Simulation summary

| Compound | Functional | Δz of Sb from the topmost clean-surface atoms (positive outward) [angstrom] | off-site displacement of Sb [angstrom] | Distance between Sb and the closest Ir atom [angstrom] | Distance between Sb and the closest Al atom [angstrom] | Bader effective charge of Sb [e] | Maximum displacement of the host atoms [angstrom] |
|---|---|---|---|---|---|---|---|
| one antimony atom incorporated on the aluminum sublattice of IrAl at 2.2 Å below the Al/Ir-terminated (110) face | rev-vdW-DF2 | -2.12 | 0.12 | 2.56 | 3.04 | 0.90 | 0.23 |